r²SCAN+rVV10 gives the reaction HfI3* + F* + HI(g) → HfI4* + HF(g) at a top Hf atom (originally bonded to 6 F) on HfOF2 in the amorphous phase (1.39 nm² supercell) (remark: not checked against measurements; a state may be metastable; one site of one small amorphous model) a ΔE of ligand uptake of 0.78 eV.